Calculated properties

mTASK run on Ge2Bi2Se5, sheet, -0.5% biaxial strain in its plane finished: electron affinity (EA) = 4.01 eV